rhombohedral CaPbPt3O8 (calcium lead platinum oxide) (space group R3m)
functional: LDA
calculated band gap: 0.29 eV